| Formula | Case | Theory | Cell parameter a [Å] | Lattice parameter c [Å] | Crystallographic density D_x [g cm⁻³] | Average distance from each atom to its closest neighbor [Å] | Minimum distance from Ti to its nearest neighbors [Å] | Maximum first-shell bond length around titanium [Å] | experiment |
|---|---|---|---|---|---|---|---|---|---|
| ilmenite (FeTiO3) | +3% biaxial strain parallel to (0001) | GGA-PBE | 5.243 | 13.67 | 4.643 | 1.965 | 1.934 | 2.115 | unstrained FeTiO3 (ilmenite, R-3): a = 5.082, c = 14.027 Å, density = 4.7 g/cm³ (specific gravity) |